DFT results

With PBEsol, we obtain for Si5C4Ge (R3m, no. 160) (at 12 GPa) (remark: doubtful: the cell's symmetry or starting geometry may have kept it from a lower structure) a DOS near EF (about ±0.2 eV) of 0.178 states/eV per atom.

Calculations on AlIrFe2 (P4/mmm, no. 123) with revPBE yield a DOS near EF (about ±0.2 eV) of 0.908 states/eV per atom, a Fermi-surface average of vF of 2.460 10⁵ m/s, a spin polarization P close to the Fermi level of 29.20 % and a largest single-site spin moment (m_max) of 2.053 Bohr magnetons.

Calculations on GaCa2Sb (Amm2, no. 38) with PBEsol yield a DOS near EF (about ±0.2 eV) of 0.655 states/eV per atom and a Fermi-surface average of vF of 3.464 10⁵ m/s.

With PBEsol, we obtain for GaB3N2As2 (P3m1, no. 156) (same cell size and shape as GaB3N2P2) a DOS near EF (about ±0.2 eV) of 0.061 states/eV per atom.

Calculations on VTiO4 (Cmmm, no. 65) with LDA yield a DOS near EF (about ±0.2 eV) of 0.496 states/eV per atom, a spin polarization P close to the Fermi level of 82.48 % and a largest single-site spin moment (m_max) of 0.756 Bohr magnetons.

With rev-vdW-DF2, we obtain for MgGe2SnTe5 (P3m1, no. 156) a DOS near EF (about ±0.2 eV) of 0.625 states/eV per atom.

Calculations on PdCo4Fe5 (P4/mmm, no. 123) ((001) in-plane biaxial strain of +1%) with r²SCAN yield a DOS near EF (about ±0.2 eV) of 0.328 states/eV per atom, a spin polarization P close to the Fermi level of -25.75 % and a largest single-site spin moment (m_max) of 3.291 Bohr magnetons.

Calculations on Ti2Nb2CN3 (I4/mmm) with PW91 yield a DOS near EF (about ±0.2 eV) of 0.407 states/eV per atom.